First-principles data

chalcopyrite MgSnAs<sub>2</sub>; an optimally tuned hybrid (PBE-based, with a spin-orbit correction); calculated excess of the least direct gap over the band gap, by the optimally tuned hybrid: 0.00 eV
orthorhombic P<sub>4</sub>ON<sub>6</sub> (Pnnm); an optimally tuned hybrid (PBE-based); calculated excess of the least direct gap over the band gap, by the optimally tuned hybrid: 0.33 eV; tuned share of exact exchange at short range: 30.7 %; spread of the Wannier function that it's tuned on: 1.17 Å²
BeGeAs2 (I-42d); an optimally tuned hybrid (PBE-based, with a spin-orbit correction); calculated excess of the least direct gap over the band gap, by the optimally tuned hybrid: 0.42 eV
tetragonal AgMgGaSe<sub>3</sub> (I-42d); an optimally tuned hybrid (PBE-based, with a spin-orbit correction); calculated excess of the least direct gap over the band gap, by the optimally tuned hybrid: 0.00 eV
LiGaO2 (Pna21); an optimally tuned hybrid (PBE-based, with a spin-orbit correction); calculated excess of the least direct gap over the band gap, by the optimally tuned hybrid: 0.00 eV
Cu2ZnSiSeS3 (Cm); an optimally tuned hybrid (PBE-based, with a spin-orbit correction); calculated excess of the least direct gap over the band gap, by the optimally tuned hybrid: 0.00 eV
Ruddlesden-Popper distrontium titanate (I4/mmm); an optimally tuned hybrid (PBE-based, with a spin-orbit correction); calculated excess of the least direct gap over the band gap, by the optimally tuned hybrid: 0.15 eV
stannite-type CuZn<sub>2</sub>GaS<sub>4</sub>; an optimally tuned hybrid (PBE-based, with a spin-orbit correction); calculated excess of the least direct gap over the band gap, by the optimally tuned hybrid: 0.00 eV
monoclinic Zn<sub>3</sub>TeSe<sub>2</sub> (Cc); an optimally tuned hybrid (PBE-based, with a spin-orbit correction); calculated excess of the least direct gap over the band gap, by the optimally tuned hybrid: 0.00 eV
zinc-blende CdSe (F-43m); an optimally tuned hybrid (PBE-based, with a spin-orbit correction); calculated excess of the least direct gap over the band gap, by the optimally tuned hybrid: 0.00 eV
tetragonal Tb<sub>2</sub>Ti<sub>2</sub>O<sub>5</sub>S<sub>2</sub> (I4/mmm); an optimally tuned hybrid (PBE-based) (remark: 4f levels left out); calculated excess of the least direct gap over the band gap, by the optimally tuned hybrid: 0.00 eV; tuned share of exact exchange at short range: 30.5 %; spread of the Wannier function that it's tuned on: 2.27 Å²
orthorhombic CuGeON (Pmc2<sub>1</sub>); an optimally tuned hybrid (PBE-based, with a spin-orbit correction); calculated excess of the least direct gap over the band gap, by the optimally tuned hybrid: 0.37 eV
ThCr2Si2-type BaCu<sub>2</sub>S<sub>2</sub>; an optimally tuned hybrid (PBE-based, with a spin-orbit correction); calculated excess of the least direct gap over the band gap, by the optimally tuned hybrid: 0.00 eV
tetragonal AgAlSiTe<sub>4</sub> (I-4); an optimally tuned hybrid (PBE-based, with a spin-orbit correction); calculated excess of the least direct gap over the band gap, by the optimally tuned hybrid: 0.54 eV
orthorhombic SrCdSnSe<sub>4</sub> (Ama2); an optimally tuned hybrid (PBE-based, with a spin-orbit correction); calculated excess of the least direct gap over the band gap, by the optimally tuned hybrid: 0.04 eV
orthorhombic TiGeO<sub>4</sub> (Cmmm); an optimally tuned hybrid (PBE-based, with a spin-orbit correction); calculated excess of the least direct gap over the band gap, by the optimally tuned hybrid: 0.00 eV